We ran MS1 on RuPSe (P21/c) (remark: doubtful: it includes the strain energy of another functional's geometry) and found that its formation enthalpy is -0.44 eV/atom.
We ran PET-MAD-S 1.6 (machine-learned potential) on Al2NP (P1) and found that its atomic volume is 14.7 Å³/atom.
We ran r2SCAN+SOC on a (100) slab of AlTaY (#129) (10.1 Å thick film) and found that its work function φ is 3.54 eV.
When a (110) slab of Ge3Si (#122) (slab thickness 15.9 Å, H-passivated) is calculated with r2SCAN+D3(BJ), the calculated energy band gap is 1.10 eV.
When a (010) slab of C2TiZr2 (#12) (4.7 Å thick film) is calculated with HSE12s, the density of states N(E) averaged over approximately EF ± 0.2 eV is 0.613 states/eV per atom.
We ran PET-MAD-S 1.6 (machine-learned potential) on palladium on the copper site in CuGeSr (#198) (1 out of 8) and found that its ΔE_sub is -0.98 eV.
We ran DFT-PBEsol on a (10-11) film of Zr3O2 (about 12 Å thick) and found that its length of lattice vector a is 5.542 Å, its lattice parameter b is 11.01 Å, its average nearest-neighbour interatomic distance is 2.184 Å and its thickness d from the bottommost to the topmost atom is 10.35 Å.
We ran optPBE-vdW on palladium on the nickel site in Mg3NiO4 (#221) (1 out of 8) (remark: doubtful: it includes the strain energy of another functional's geometry) and found that its ΔE_sub is 1.66 eV.
We ran DFT-r2SCAN on palladium on the silver site in AgCoCuNi (#25) (1 out of 8) and found that its ΔE_sub is -0.86 eV.
When Ca3Mg4Sc (P4/mmm) is calculated with PET-OMAD-S (machine-learned potential), the frequency of the lowest Γ-point optical mode (negative values denote imaginary frequencies) is 76.36 cm^-1.
We ran WC on tellurium on the bromine site in Br2Cl4Cs2Sn (#139) (1 out of 8) and found that its net spin magnetic moment per cell is 1 μ_B and its largest local magnetic moment (spin contribution) is 0.796 μ_B.
When AuIn4PdSr2 (#38) is calculated with DFT-PBEsol, the frequency of the lowest Γ-point optical mode (negative values denote imaginary frequencies) is 63.30 cm^-1.
We ran DFT-HSE06 on the (11-20) surface of Cd2Zn3STe4 (R3m) (6.5 Å film) and found that its electron affinity (EA) is 3.40 eV.
When a (110) slab of O4PbZr (#88) (7.4 Å thick film) is calculated with DFT-HSE06, the calculated min. direct gap is 2.431 eV.
We ran DFT (LDA) on Zr3Ir2PdAl3 (P-62m) and found that its formation enthalpy is -0.91 eV/atom.
We ran DFT-HSE06 on a (001) slab of Ag4As2Ba (#136) (8.6 Å thick film) and found that its calculated energy band gap is 0.00 eV.